DFT results

TiSi3C4 (P3m1)
functional: DFT (PBEsol)
E_form: -0.17 eV/atom